Simulation summary

chd* → cyclo[CH2CHCHCHCHCH]* + H* over rhodium (111) precovered with 7.9 CO adsorbates per nm², 1.01 nm² cell, chd: 1,3-cyclohexadiene
functional: harmonic transition-state theory on RPBE//rev-vdW-DF2
remark: the reactant is unbound in this method, so this means little
200 °C forward rate constant, log10(k/s⁻¹): 9.4
300 °C forward rate constant, log10(k/s⁻¹): 10.0
400 °C forward rate constant, log10(k/s⁻¹): 10.4

the reaction MoOF4* → MoOF3* + F* on Mo(110) precovered with 10.7 CO per nm², 1.12 nm² cell
functional: harmonic transition-state theory on RPBE//rev-vdW-DF2
remark: a ligand has nearly left the adsorbed molecule; may be too fast, as any rise to the separated fragments isn't counted; the reactant is unbound in this method, so this means little
200 °C forward rate constant, log10(k/s⁻¹): 8.6
300 °C forward rate constant, log10(k/s⁻¹): 9.3
400 °C forward rate constant, log10(k/s⁻¹): 9.8

HCHO* → HCO* + H* step on ruthenium(0001) carrying 3.1 preadsorbed N,N'-dimethylacetamidinate (Me-amd) ligands per nm², 1.59 nm² cell, Me-amd: N,N'-dimethylacetamidinate
functional: harmonic transition-state theory on rev-vdW-DF2
remark: this method missed its lab check on clean surfaces' barriers
200 °C forward rate constant, log10(k/s⁻¹): 13.0
300 °C forward rate constant, log10(k/s⁻¹): 13.0
400 °C forward rate constant, log10(k/s⁻¹): 13.0

conversion of surface-bound Ir(N,N′-dimethylacetamidinato)(CO)2 into Ir(CH3NC(CH3)NCH2)(CO)2* and an adsorbed H atom on a (111) iridium surface with 7.4 coadsorbed Si atoms per nm², 1.61 nm² cell, Me-amd: N,N'-dimethylacetamidinate
functional: harmonic transition-state theory on rev-vdW-DF2
remark: this method missed its lab check on clean surfaces' barriers; the surface itself rearranges; may be too fast, as any rise to the separated fragments isn't counted
200 °C forward rate constant, log10(k/s⁻¹): 2.4
300 °C forward rate constant, log10(k/s⁻¹): 4.3
400 °C forward rate constant, log10(k/s⁻¹): 5.6
log10 of the reaction probability per incident gas molecule at 300 °C: 0.0